DFT results

* SiOCH, modeled as methylated amorphous SiO2 with 2.8 Si-CH3 and 1.4 OH per nm², reaction [C4H10O3Si]H* + Ru(EtCp)2 → [C4H10O3Si]Ru(EtCp)* + EtCpH (Ru(EtCp)2 = bis(ethylcyclopentadienyl)ruthenium) at a full inhibitor layer of butyltrihydroxysilane (bound by Si(nBu)(OH)3 → SiC4H11O3* + H*; 2.8 per nm²), 1.45 nm² cell: r²SCAN+rVV10 (remark: one patch of a glass that a learned potential made; the slab may have a lower form) Bader partial charge on the reacting O atom in the transition-state structure -1.44 e, Bader partial charge on the reacting H atom in the transition-state structure 0.43 e, Bader partial charge on the reacting Ru atom in the transition-state structure 0.81 e, Bader partial charge on the reacting C atom in the transition-state structure -0.18 e